At the r2SCAN+U level, the (101̄1) surface plane of rhombohedral La₂CoMnO₆ (top layer half a layer of Co, then O) shows an offset of the empty surface band minimum below the bulk CBM of 0.21 eV and an isotropic part of the surface stress tensor (positive for tension) of -0.2 N/m. At the r2SCAN meta-GGA level, the (201) surface plane of Mg₂Te₃O₈ in C2/c, #15 (top layer Te (out of MgTe), then O, O, O, O, Mg (out of MgTe), Te, MgTe, O, O, O, O, O, O, O, O, MgTe and Te) shows an offset of the empty surface band minimum below the bulk CBM of 0.15 eV and an isotropic part of the surface stress tensor (positive for tension) of -0.2 N/m. At the r2SCAN meta-GGA level, the (101̄0) surface plane of AgZnScF₆ in P3̄1c, #163 (top layer Zn (out of ZnSc), then half a layer of F, half a layer of F, Sc (out of ZnSc) and Ag₂F₄) shows an offset of the empty surface band minimum below the bulk CBM of 0.39 eV and an isotropic part of the surface stress tensor (positive for tension) of -0.2 N/m. According to r2SCAN meta-GGA, the (102) surface plane of LaFeAsO in P4/nmm, #129 (top layer FeO, then As) has an offset of the empty surface band minimum below the bulk CBM of 0.10 eV and an isotropic part of the surface stress tensor (positive for tension) of 0.9 N/m.